monoclinic HfO2 in P21/c, Co on Hf's site, net spin 4 μB at charge +1 and 5 μB at charge 0, in a metastable form at charge +1 by DD-r2SCAN (remark: the same atoms are lower as another defect; may be a broken-symmetry spin state; from an extrapolated curve; such values missed their lab check) → ΔE_rel at q = +1, initial geometry q = 0 1.18 eV, electron–phonon coupling strength (Huang–Rhys factor) in charge state +1, from the geometry of charge state 0 38
beta-trisilicon tetranitride, N interstitial (N(i)), total spin moment of 1 μB in the 0 charge state and 0 μB in the -1 charge state, with a metastable structure in the -1 charge state by DFT-HSE06 (remark: such values missed their lab check) → ΔE_rel at q = 0, initial geometry q = -1 0.99 eV, electron–phonon coupling strength (Huang–Rhys factor) in charge state 0, from the geometry of charge state -1 12, effective phonon energy ħΩ in charge state 0, along the 0/-1 configuration coordinate 75 meV, ΔE_rel at q = -1, initial geometry q = 0 0.97 eV, electron–phonon coupling strength (Huang–Rhys factor) in charge state -1, from the geometry of charge state 0 12, effective phonon energy ħΩ in charge state -1, along the 0/-1 configuration coordinate 72 meV